DFT results

crystal  symmetry  case  functional  result
η-AuSn₄(001) slab  Ccce  6.5-Å-thick slab  r2SCAN  surface energy 0.43 J/m²
CsNaZnS₂  -  (001)-cut slab, ca. 8 Å thick, in the ordered crystal's own setting, outermost S sites occupied by O  PBEsol  ionization potential (IP) 3.68 eV
La₃BiSe₂(101̄0) slab  P3̄m1  15.2-Å-thick slab  r2SCAN  work function Φ 2.94 eV
YbPdIr  Imma  -  SCAN  near-Fermi-level density of states (DOS, window half-width ≈ 0.4 eV) 0.500 states/eV per atom